First-principles data

* Cu3AgGa2Al2Te8 in C2, no. 5: GAM (remark: doubtful: it includes the strain energy of another functional's geometry) formation energy -0.07 eV/atom
* MnPt2Zn8 in Immm, no. 71, (001) surface, 10.5 Å slab: DFT-HSE06 (remark: not the ground state; doubtful: it includes the strain energy of another functional's geometry) surface energy 1.44 J/m2